Computed values

Crystal & Space group & Case & Method & Remark & Total spin moment ms of the cell [μ_B] & Maximum local spin moment [μ_B] \\
\hline
Y₂ScInN₄ & R-3m & neutral Sc vacancy, 32-atom cell & PBEsol & doubtful: the moment doesn't fit the electron count, so bands are partly filled on this k-mesh & 1.827 & 0.214 \\
LiAsF6 & R-3 & Si substituting for As, 1 in 4 & r2SCAN & - & 1 & 0.153 \\
wollastonite (CaSiO3) & P-1 & Ga substituting for Si (site 2 of 3), 1 in 6 & PBEsol & - & 1 & 0.155 \\
ordered Sc₀.₅In₀.₅N & P2/m & C on the N site (site 3 of 4), 1 in 12 & PBEsol & doubtful & 0.130 & 0.043 \\
ordered W₀.₅Mo₀.₅Te₂ & P-3m1 & neutral native Mo interstitial, 36-atom cell & PBE & doubtful & 0.346 & 0.089 \\
rock-salt SrTe & - & I on the Te site, 1 in 16 & PBE & doubtful & 0.134 & 0.004 \\
orthorhombic CdP₂ & - & neutral native P interstitial, 24-atom cell & AM05 & doubtful & 0.333 & 0.047 \\
ordered GaAs₀.₅Sb₀.₅ & P3m1 & neutral native As interstitial, 36-atom cell & PBE0 & doubtful: the k-mesh, or the interpolation on it, may be too coarse & 1 & 0.147 \\
CdZn₅S₃Se₃ & P3m1 & P on the S site (site 2 of 3), 1 in 9 & r2SCAN & doubtful: the moment doesn't fit the electron count, so bands are partly filled on this k-mesh & 0.557 & 0.078 \\
tetragonal ZrO₂ & - & Ta on the Zr site, 1 in 8 & AM05 & - & 0.916 & 0.565 \\
Ga₄SnSiO₁₀ & Amm2 & N on the O site (site 2 of 6), 5% N & PBEsol & - & 1 & 0.531 \\
TiPBr & P3m1 & Ge on the P site, 1 in 9 & r2SCAN+rVV10 & - & 1 & 0.194 \\
ordered Ge₀.₁₂₅Si₀.₈₇₅C & R3m & N on the C site (site 2 of 8), 4.17% N & PBE & doubtful & 0.350 & 0.017 \\
BaSnO₃ & Cmmm & neutral Ba vacancy, under -1.2% of biaxial strain in the (110) plane, 30-atom cell & PBE+D3 & - & 1.972 & 0.159 \\
CuAlTi₂O₆ & R3 & neutral interstitial Li atom, 40-atom cell & PBEsol & - & 1 & 0.163 \\
alpha-cristobalite SiO₂ & P4₁2₁2 & neutral Si vacancy, 24-atom cell & LDA & - & 4 & 0.764 \\